Calculated properties

- CoZnAl2 (Cmcm): GGA-PBEsol volume 13.4 Å3/atom
- Ni2Pd4Cu3In3 (P3m1, #156): r²SCAN volume 14.7 Å3/atom
- Cu2HgSnS3Te (Cm), +1.8% shear strain between [001] and [010]: r²SCAN (remark: doubtful: the average over energy may be far from the value at the Fermi level itself, and can even change the other way) average DOS within approximately ±0.2 eV of the Fermi level 0.035 states/eV per atom
- Mn2FeGa (P4/mmm, #123): WC ΔEf -0.04 eV per atom
- monoclinic bismuth trioxide, -2% [100] uniaxial strain: HSE theoretical band gap 3.37 eV [measured: unstrained Bi2O3 (P21/c): band gap = 2.8 eV (approximate)]
- Ni3Cu7 (C2/m): vdW-DF2 average DOS within approximately ±0.2 eV of the Fermi level 0.550 states/eV per atom
- silyl bromide (Cmc21, #36): r²SCAN+D3(BJ) theoretical band gap 5.29 eV
- KLiSn4Cl10 (I422, #97), under 1.5 GPa: SevenNet-l3i5 (machine-learned potential) volume 25.7 Å3/atom
- NiCO5 (P1, #1), collinear uudd ordering: LDA+U net magnetization 0.00 Bohr magnetons per atom
- CuInSi2O6 (R3, #146), +1% biaxial strain parallel to (0001): r²SCAN volume 9.9 Å3/atom
- Ni5AgIn9 (P31m): r²SCAN ΔEf -0.17 eV per atom
- Cu2WCl6 (R3, #146): r²SCAN+D3(BJ) volume 21.4 Å3/atom
- C2Cl4N3Sb (Cmcm, #63): r²SCAN+D3(BJ) density 2.678 g/cm3, ⟨dNN⟩ 1.663 Å, unit-cell parameter a 7.608 Å, b-axis length 13.46 Å, cell length c 7.981 Å, mean bond length between the Sb site and its 2 nearest neighbours 2.028 Å
- TiGa2 (Cmmm, #65): r²SCAN longest Ti–neighbour distance in the first coordination sphere 3.061 Å
- Ba2AgSbO6 (I4/m), -1.2% uniaxial strain along [001]: SCAN0 theoretical lowest direct bandgap 3.100 eV
- nickel digermanide (C2/m, #12): r²SCAN average DOS within approximately ±0.2 eV of the Fermi level 0.312 states/eV per atom
- Nb2MnIn (P4/mmm, #123), (001) in-plane biaxial strain of -1.5%, no out-of-plane cell relaxation: mTASK theoretical band gap 0.00 eV
- SrCd3Ga2 (P6/mmm): GGA-PBEsol volume 23.0 Å3/atom
- NpPSe (P4/nmm): GGA-PBEsol ΔEf -0.86 eV per atom
- NaAl2TaO6 (R-3, #148): HSE density 5.375 g/cm3, ⟨dNN⟩ 1.882 Å, unit-cell parameter a 5.136 Å, cell length c 14.36 Å, mean bond length between the Na site and its 6 nearest neighbours 2.298 Å
- Sc4Sb2PSe (P4/mmm, #123): HISS theoretical band gap 0.00 eV
- PNO2Br6 (C2/m): LDA ΔEf -0.42 eV per atom
- Cs2AlGaC4O12 (P-1, #2), +1% [100] uniaxial strain: r²SCAN theoretical band gap 4.80 eV
- UNi4Al (F-43m, #216), +1% biaxial strain parallel to (001): GGA-PBEsol average DOS within approximately ±0.2 eV of the Fermi level 1.496 states/eV per atom, energy relative to the unstrained structure 1.831 meV/atom, average in-plane stress (tensile positive) 2.171 GPa
- B2 PdAl, +1.6% biaxial strain parallel to (001): MS-PBEl average DOS within approximately ±0.2 eV of the Fermi level 0.315 states/eV per atom, mean carrier speed at the Fermi energy 10.49 10⁵ m/s
- Nb11Ta (Cmmm, #65): MACE-MPA-0 (machine-learned potential) (remark: doubtful: it relaxed to a cell whose proportions differ from the given one's by over 8%) volume 18.3 Å3/atom
- Pd4Ag5 (C2/m, #12): MS-PBEl volume 16.0 Å3/atom
- C18H16N2O4 (P-1, #2), -3% biaxial strain parallel to (100): r²SCAN+D3(BJ) (remark: doubtful) electron effective mass 2.03 mₑ
- LaMn3O4 (Pm-3n, #223): TM ΔEf -1.91 eV per atom
- HgZn5Se4Te2 (P31m, #157): r²SCAN hole eff. mass (directional harmonic avg.) 0.261 mₑ
- AgCu2Sn4 (C2/m): GGA-PBEsol (remark: without LO-TO splitting) highest phonon wavenumber at q = 0 (without LO–TO splitting) 166 cm-1
- La2CoRu2Ni (C2/m, #12): r²SCAN density 9.280 g/cm3, ⟨dNN⟩ 2.766 Å, unit-cell parameter a 9.014 Å, b-axis length 5.193 Å, cell length c 5.511 Å, angle β between the conventional lattice vectors a and c 124.0 degrees